formula  system  theory  remark  adsorption energy for molecular (undissociated) adsorption, negative if favorable [eV]
amorphous HfO₂ surface with an OH density of 6.7 nm⁻²  MoO2Cl2 adsorbed on a full inhibitor layer of 3-hexyne (bound by hexyne + H* → C6H11*; 2.5 per nm²), less one molecule per cell,, 1.19 nm² cell  optB88-vdW//r²SCAN+rVV10  not checked against measurements; includes a rearrangement of the surface; one patch of a glass that a learned potential made  -1.05